First-principles data

1. monoclinic O2Zr, yttrium-hydrogen pair (Y(Zr)–H(i)), charge +1, spin 1/2, about C1 symmetry, nucleus: Zr with 7 O at 2.08 to 2.19 Å, 2.08 Å from the atom with the most spin: HSE06 hybrid DFT (remark: a lower, rearranged state exists; the isotropic part is numerically unsure by about 3 MHz; the isotropic part lacks core polarization) isotropic ⁹¹Zr hyperfine coupling a 12.6 MHz
2. ordered Hf0.5Zr0.5O2 in Pc, monoclinic, aluminum-yttrium pair (Al(Zr)–Y(Hf)), polar orthorhombic phase, Hf and Zr in alternate (001) planes, charge -1, spin 1/2, about C1 symmetry, nucleus: Zr with 7 O at 2.02 to 2.40 Å, 2.4 Å from the atom with the most spin: DD-PBE0 on HSE06 geometries (remark: this charge is never the stable one; the isotropic part is numerically unsure by about 3 MHz; the isotropic part lacks core polarization) isotropic ⁹¹Zr hyperfine coupling a 6.49 MHz